{"formula": "α-As2Te3", "sg": "C2/m", "case": "interstitial Pd", "xc": "HSE06 hybrid DFT", "r_min(Pd–As), charge state q = +2 [Å]": 2.47, "r_min(Pd–As), charge state q = +1 [Å]": 2.49, "r_min(Pd–As), charge state q = 0 [Å]": 2.49}